At the r2SCAN+SOC level, n-type carriers in ordered Mg0.5Zn0.5O (No. 166) shows a 900 K Seebeck coefficient when doped to 1e+18 carriers per cubic centimeter of -483 μV/K, a 900 K Seebeck coefficient when doped to 1e+19 carriers per cubic centimeter of -288 μV/K and a 900 K Seebeck coefficient when doped to 1e+20 carriers per cubic centimeter of -118 μV/K.
At the r2SCAN+SOC level, n-type carriers in Cu2GaBS4 (No. 82) shows a 900 K Seebeck coefficient when doped to 1e+18 carriers per cubic centimeter of -700 μV/K, a 900 K Seebeck coefficient when doped to 1e+19 carriers per cubic centimeter of -502 μV/K, a 900 K Seebeck coefficient when doped to 1e+20 carriers per cubic centimeter of -310 μV/K and a 900 K Seebeck coefficient when doped to 1e+21 carriers per cubic centimeter of -147 μV/K.
At the r2SCAN+SOC level, holes in the valence band of Ca2MgMoO6 (No. 14) (remark: The holes are so heavy that they may hop rather than move in bands, which the calculation assumes) shows a 900 K Seebeck coefficient when doped to 1e+18 carriers per cubic centimeter of 944 μV/K, a 900 K Seebeck coefficient when doped to 1e+19 carriers per cubic centimeter of 746 μV/K, a 900 K Seebeck coefficient when doped to 1e+20 carriers per cubic centimeter of 548 μV/K and a 900 K Seebeck coefficient when doped to 1e+21 carriers per cubic centimeter of 351 μV/K.
According to r2SCAN+SOC, n-type carriers in CTAS (No. 150) (remark: The electrons are so heavy that they may hop rather than move in bands, which the calculation assumes) has a 900 K Seebeck coefficient when doped to 1e+18 carriers per cubic centimeter of -801 μV/K, a 900 K Seebeck coefficient when doped to 1e+19 carriers per cubic centimeter of -602 μV/K, a 900 K Seebeck coefficient when doped to 1e+20 carriers per cubic centimeter of -403 μV/K and a 900 K Seebeck coefficient when doped to 1e+21 carriers per cubic centimeter of -198 μV/K.
At the HSE06+SOC level, n-type carriers in ZnInGaTe2Se2 (No. 5) shows a 900 K Seebeck coefficient when doped to 1e+18 carriers per cubic centimeter of -502 μV/K, a 900 K Seebeck coefficient when doped to 1e+19 carriers per cubic centimeter of -307 μV/K and a 900 K Seebeck coefficient when doped to 1e+20 carriers per cubic centimeter of -137 μV/K.
At the r2SCAN+SOC level, n-type carriers in C2H3AgN4 (No. 15) shows a 900 K Seebeck coefficient when doped to 1e+18 carriers per cubic centimeter of -696 μV/K, a 900 K Seebeck coefficient when doped to 1e+19 carriers per cubic centimeter of -498 μV/K, a 900 K Seebeck coefficient when doped to 1e+20 carriers per cubic centimeter of -301 μV/K and a 900 K Seebeck coefficient when doped to 1e+21 carriers per cubic centimeter of -113 μV/K.
At the r2SCAN+SOC level, holes in NaPO3NH3 (P63) (remark: The holes are so heavy that they may hop rather than move in bands, which the calculation assumes) shows a 900 K Seebeck coefficient when doped to 1e+18 carriers per cubic centimeter of 850 μV/K, a 900 K Seebeck coefficient when doped to 1e+19 carriers per cubic centimeter of 652 μV/K, a 900 K Seebeck coefficient when doped to 1e+20 carriers per cubic centimeter of 453 μV/K and a 900 K Seebeck coefficient when doped to 1e+21 carriers per cubic centimeter of 252 μV/K.
According to r2SCAN+SOC, n-type carriers in Y3NbO7 (No. 2) has a 900 K Seebeck coefficient when doped to 1e+18 carriers per cubic centimeter of -763 μV/K, a 900 K Seebeck coefficient when doped to 1e+19 carriers per cubic centimeter of -564 μV/K, a 900 K Seebeck coefficient when doped to 1e+20 carriers per cubic centimeter of -367 μV/K and a 900 K Seebeck coefficient when doped to 1e+21 carriers per cubic centimeter of -174 μV/K.
According to r2SCAN+SOC, holes in ZnIn3AsTe4 (P1) (remark: The undoped crystal's own electrons and holes change the coefficient by 10 μV/K or more up to 10¹⁸ per cm³ at 900 K, and the second set's often at heavier doping and lower temperature too. Those values hang on the gap, and on giving electrons and holes the same relaxation time. r2SCAN usually makes a gap too narrow. HSE06 gives these bands a gap of 1.20 eV) has a 900 K Seebeck coefficient when doped to 1e+18 carriers per cubic centimeter of 594 μV/K, a 900 K Seebeck coefficient when doped to 1e+19 carriers per cubic centimeter of 418 μV/K, a 900 K Seebeck coefficient when doped to 1e+20 carriers per cubic centimeter of 229 μV/K and a 900 K Seebeck coefficient when doped to 1e+21 carriers per cubic centimeter of 83 μV/K.
According to HSE06+SOC, n-type carriers in Ca2MoO5 (No. 5) (remark: The electrons are so heavy that they may hop rather than move in bands, which the calculation assumes) has a 900 K Seebeck coefficient when doped to 1e+18 carriers per cubic centimeter of -869 μV/K, a 900 K Seebeck coefficient when doped to 1e+19 carriers per cubic centimeter of -671 μV/K, a 900 K Seebeck coefficient when doped to 1e+20 carriers per cubic centimeter of -473 μV/K and a 900 K Seebeck coefficient when doped to 1e+21 carriers per cubic centimeter of -275 μV/K.
According to HSE06+SOC, holes in the valence band of Ba2SiTe4 (No. 11) has a 900 K Seebeck coefficient when doped to 1e+18 carriers per cubic centimeter of 606 μV/K, a 900 K Seebeck coefficient when doped to 1e+19 carriers per cubic centimeter of 409 μV/K, a 900 K Seebeck coefficient when doped to 1e+20 carriers per cubic centimeter of 221 μV/K and a 900 K Seebeck coefficient when doped to 1e+21 carriers per cubic centimeter of 82 μV/K.
According to HSE06+SOC, n-type carriers in magnesium niobate (No. 136) has a 900 K Seebeck coefficient when doped to 1e+18 carriers per cubic centimeter of -761 μV/K, a 900 K Seebeck coefficient when doped to 1e+19 carriers per cubic centimeter of -563 μV/K, a 900 K Seebeck coefficient when doped to 1e+20 carriers per cubic centimeter of -364 μV/K and a 900 K Seebeck coefficient when doped to 1e+21 carriers per cubic centimeter of -167 μV/K.
According to r2SCAN+SOC, holes in the valence band of TiRuGe (No. 46) (remark: The undoped crystal's own electrons and holes change the coefficient by 10 μV/K or more up to 10²¹ per cm³ at 300 K, up to 10²¹ at 600 K and up to 10²¹ at 900 K, and the second set's often at heavier doping and lower temperature too. Those values, of which some even have their sign reversed, hang on the overlap, and on giving electrons and holes the same relaxation time. HSE06 gives these bands no gap) has a 900 K Seebeck coefficient when doped to 1e+18 carriers per cubic centimeter of -9 μV/K, a 900 K Seebeck coefficient when doped to 1e+19 carriers per cubic centimeter of -9 μV/K, a 900 K Seebeck coefficient when doped to 1e+20 carriers per cubic centimeter of -8 μV/K and a 900 K Seebeck coefficient when doped to 1e+21 carriers per cubic centimeter of -8 μV/K.
At the HSE06+SOC level, electrons in hexagonal RbZnF3 (P63/mmc) shows a 900 K Seebeck coefficient when doped to 1e+18 carriers per cubic centimeter of -537 μV/K, a 900 K Seebeck coefficient when doped to 1e+19 carriers per cubic centimeter of -341 μV/K and a 900 K Seebeck coefficient when doped to 1e+20 carriers per cubic centimeter of -160 μV/K.
At the r2SCAN+SOC level, n-type carriers in pyrite-type platinum diantimonide (No. 205) (remark: The undoped crystal's own electrons and holes change the coefficient by 10 μV/K or more up to 10¹⁹ per cm³ at 300 K, up to 10²⁰ at 600 K and up to 10²⁰ at 900 K, and the second set's often at heavier doping and lower temperature too. Those values, of which some even have their sign reversed, hang on the gap, and on giving electrons and holes the same relaxation time. HSE06 gives these bands a gap of 0.11 eV) shows a 900 K Seebeck coefficient when doped to 1e+18 carriers per cubic centimeter of 45 μV/K, a 900 K Seebeck coefficient when doped to 1e+19 carriers per cubic centimeter of 38 μV/K, a 900 K Seebeck coefficient when doped to 1e+20 carriers per cubic centimeter of -28 μV/K and a 900 K Seebeck coefficient when doped to 1e+21 carriers per cubic centimeter of -109 μV/K.
According to r2SCAN+SOC, holes in PbZrO3 (Cm) has a 900 K Seebeck coefficient when doped to 1e+18 carriers per cubic centimeter of 718 μV/K, a 900 K Seebeck coefficient when doped to 1e+19 carriers per cubic centimeter of 520 μV/K, a 900 K Seebeck coefficient when doped to 1e+20 carriers per cubic centimeter of 327 μV/K and a 900 K Seebeck coefficient when doped to 1e+21 carriers per cubic centimeter of 157 μV/K.
According to r2SCAN+SOC, electrons in Aurivillius-phase SrBi2Ta2O9 (Cmc21) has a 900 K Seebeck coefficient when doped to 1e+18 carriers per cubic centimeter of -624 μV/K, a 900 K Seebeck coefficient when doped to 1e+19 carriers per cubic centimeter of -426 μV/K, a 900 K Seebeck coefficient when doped to 1e+20 carriers per cubic centimeter of -233 μV/K and a 900 K Seebeck coefficient when doped to 1e+21 carriers per cubic centimeter of -84 μV/K.
According to r2SCAN+SOC, electrons in BaAu2F12 (P-4m2) has a 900 K Seebeck coefficient when doped to 1e+18 carriers per cubic centimeter of -773 μV/K, a 900 K Seebeck coefficient when doped to 1e+19 carriers per cubic centimeter of -575 μV/K, a 900 K Seebeck coefficient when doped to 1e+20 carriers per cubic centimeter of -377 μV/K and a 900 K Seebeck coefficient when doped to 1e+21 carriers per cubic centimeter of -181 μV/K.
According to r2SCAN+SOC, holes in the valence band of RbVO2(SO4)·3H2O (No. 4) (remark: The holes are so heavy that they may hop rather than move in bands, which the calculation assumes) has a 900 K Seebeck coefficient when doped to 1e+18 carriers per cubic centimeter of 883 μV/K, a 900 K Seebeck coefficient when doped to 1e+19 carriers per cubic centimeter of 684 μV/K, a 900 K Seebeck coefficient when doped to 1e+20 carriers per cubic centimeter of 486 μV/K and a 900 K Seebeck coefficient when doped to 1e+21 carriers per cubic centimeter of 287 μV/K.
At the HSE06+SOC level, electrons in ScSiSe3 (R-3) shows a 900 K Seebeck coefficient when doped to 1e+18 carriers per cubic centimeter of -719 μV/K, a 900 K Seebeck coefficient when doped to 1e+19 carriers per cubic centimeter of -521 μV/K, a 900 K Seebeck coefficient when doped to 1e+20 carriers per cubic centimeter of -323 μV/K and a 900 K Seebeck coefficient when doped to 1e+21 carriers per cubic centimeter of -132 μV/K.
According to r2SCAN+SOC, n-type carriers in tin monosulfide (No. 36) has a 900 K Seebeck coefficient when doped to 1e+18 carriers per cubic centimeter of -572 μV/K, a 900 K Seebeck coefficient when doped to 1e+19 carriers per cubic centimeter of -381 μV/K, a 900 K Seebeck coefficient when doped to 1e+20 carriers per cubic centimeter of -216 μV/K and a 900 K Seebeck coefficient when doped to 1e+21 carriers per cubic centimeter of -111 μV/K.
At the r2SCAN+SOC level, n-type carriers in ordered Cd0.25Zn0.75O (No. 31) (remark: The undoped crystal's own electrons and holes change the coefficient by 10 μV/K or more up to 10¹⁸ per cm³ at 900 K, and the second set's often at heavier doping and lower temperature too. Those values hang on the gap, and on giving electrons and holes the same relaxation time. r2SCAN usually makes a gap too narrow. HSE06 gives these bands a gap of 1.98 eV) shows a 900 K Seebeck coefficient when doped to 1e+18 carriers per cubic centimeter of -371 μV/K, a 900 K Seebeck coefficient when doped to 1e+19 carriers per cubic centimeter of -222 μV/K and a 900 K Seebeck coefficient when doped to 1e+20 carriers per cubic centimeter of -85 μV/K.
According to r2SCAN+SOC, holes in Ge2SiS6 (Ibam) has a 900 K Seebeck coefficient when doped to 1e+18 carriers per cubic centimeter of 715 μV/K, a 900 K Seebeck coefficient when doped to 1e+19 carriers per cubic centimeter of 516 μV/K, a 900 K Seebeck coefficient when doped to 1e+20 carriers per cubic centimeter of 320 μV/K and a 900 K Seebeck coefficient when doped to 1e+21 carriers per cubic centimeter of 133 μV/K.
At the r2SCAN+SOC level, holes in the valence band of dithallium tritelluride (No. 15) (remark: The undoped crystal's own electrons and holes change the coefficient by 10 μV/K or more up to 10¹⁸ per cm³ at 600 K and up to 10¹⁹ at 900 K, and the second set's often at heavier doping and lower temperature too. Those values, of which some even have their sign reversed, hang on the gap, and on giving electrons and holes the same relaxation time. r2SCAN usually makes a gap too narrow. HSE06 gives these bands a gap of 0.68 eV) shows a 900 K Seebeck coefficient when doped to 1e+18 carriers per cubic centimeter of -174 μV/K, a 900 K Seebeck coefficient when doped to 1e+19 carriers per cubic centimeter of 155 μV/K, a 900 K Seebeck coefficient when doped to 1e+20 carriers per cubic centimeter of 306 μV/K and a 900 K Seebeck coefficient when doped to 1e+21 carriers per cubic centimeter of 132 μV/K.
According to HSE06+SOC, holes in the valence band of ordered SrHf0.5Zr0.5O3 (No. 225) has a 900 K Seebeck coefficient when doped to 1e+18 carriers per cubic centimeter of 845 μV/K, a 900 K Seebeck coefficient when doped to 1e+19 carriers per cubic centimeter of 647 μV/K, a 900 K Seebeck coefficient when doped to 1e+20 carriers per cubic centimeter of 448 μV/K and a 900 K Seebeck coefficient when doped to 1e+21 carriers per cubic centimeter of 252 μV/K.
At the HSE06+SOC level, n-type carriers in bismuthinite (bismuth sulfide) (No. 62) shows a 900 K Seebeck coefficient when doped to 1e+18 carriers per cubic centimeter of -599 μV/K, a 900 K Seebeck coefficient when doped to 1e+19 carriers per cubic centimeter of -402 μV/K, a 900 K Seebeck coefficient when doped to 1e+20 carriers per cubic centimeter of -209 μV/K and a 900 K Seebeck coefficient when doped to 1e+21 carriers per cubic centimeter of -67 μV/K.
At the r2SCAN+SOC level, n-type carriers in TlAlSiO4 (No. 62) shows a 900 K Seebeck coefficient when doped to 1e+18 carriers per cubic centimeter of -565 μV/K, a 900 K Seebeck coefficient when doped to 1e+19 carriers per cubic centimeter of -368 μV/K and a 900 K Seebeck coefficient when doped to 1e+20 carriers per cubic centimeter of -182 μV/K.
According to r2SCAN+SOC, holes in Ba3SeS2 (P-3m1) has a 900 K Seebeck coefficient when doped to 1e+18 carriers per cubic centimeter of 768 μV/K, a 900 K Seebeck coefficient when doped to 1e+19 carriers per cubic centimeter of 569 μV/K, a 900 K Seebeck coefficient when doped to 1e+20 carriers per cubic centimeter of 373 μV/K and a 900 K Seebeck coefficient when doped to 1e+21 carriers per cubic centimeter of 189 μV/K.
According to r2SCAN+SOC, electrons in BaZnAsF (P4/nmm) (remark: The undoped crystal's own electrons and holes change the coefficient by 10 μV/K or more up to 10¹⁸ per cm³ at 600 K and up to 10¹⁹ at 900 K, and the second set's often at heavier doping and lower temperature too. Those values hang on the gap, and on giving electrons and holes the same relaxation time. r2SCAN usually makes a gap too narrow. HSE06 gives these bands a gap of 0.91 eV) has a 900 K Seebeck coefficient when doped to 1e+18 carriers per cubic centimeter of -188 μV/K, a 900 K Seebeck coefficient when doped to 1e+19 carriers per cubic centimeter of -273 μV/K and a 900 K Seebeck coefficient when doped to 1e+20 carriers per cubic centimeter of -122 μV/K.
According to r2SCAN+SOC, holes in the valence band of BaCaTaN3 (No. 63) has a 900 K Seebeck coefficient when doped to 1e+18 carriers per cubic centimeter of 807 μV/K, a 900 K Seebeck coefficient when doped to 1e+19 carriers per cubic centimeter of 609 μV/K, a 900 K Seebeck coefficient when doped to 1e+20 carriers per cubic centimeter of 411 μV/K and a 900 K Seebeck coefficient when doped to 1e+21 carriers per cubic centimeter of 216 μV/K.
At the HSE06+SOC level, holes in Na2MgSi5O12 (P2/c) (remark: The holes are so heavy that they may hop rather than move in bands, which the calculation assumes) shows a 900 K Seebeck coefficient when doped to 1e+18 carriers per cubic centimeter of 858 μV/K, a 900 K Seebeck coefficient when doped to 1e+19 carriers per cubic centimeter of 659 μV/K, a 900 K Seebeck coefficient when doped to 1e+20 carriers per cubic centimeter of 461 μV/K and a 900 K Seebeck coefficient when doped to 1e+21 carriers per cubic centimeter of 263 μV/K.
At the HSE06+SOC level, electrons in Cd(C4H3N2Cl)2(SCN)2 (P-1) shows a 900 K Seebeck coefficient when doped to 1e+18 carriers per cubic centimeter of -742 μV/K, a 900 K Seebeck coefficient when doped to 1e+19 carriers per cubic centimeter of -544 μV/K, a 900 K Seebeck coefficient when doped to 1e+20 carriers per cubic centimeter of -346 μV/K and a 900 K Seebeck coefficient when doped to 1e+21 carriers per cubic centimeter of -152 μV/K.